Simulation summary

mBEEF gives Mn2CoPt2Ni3 [Amm2, orthorhombic] a magnetic moment of 1.56 μB/atom.
rev-vdW-DF2 predicts that VPt2S3Se3 [Cm, monoclinic] has a magnetic moment of 0.10 μB/atom.
DFT-r2SCAN gives CrCo4 [I4/m, tetragonal] (remark: doubtful) a magnetic moment of 0.89 μB/atom.
WC predicts that ZrVCu2Pb4 [P4mm, tetragonal] has a magnetic moment of 0.30 μB/atom.
DFT-PBEsol predicts that MnRh5Co2 [I4/mmm, tetragonal] has a magnetic moment of 0.70 μB/atom.
DFT-HSE06 gives MoInO4 [Cmmm] a magnetic moment of 0.17 μB/atom.
r2SCANh gives FrCrS2 [R-3m, rhombohedral] (collinear uudd ordering) a magnetic moment of 0.00 μB/atom.
DFT-r2SCAN gives Co9AgCu2 [P-1] (P-1 order with 50% unlike pairs) a magnetic moment of 1.41 μB/atom.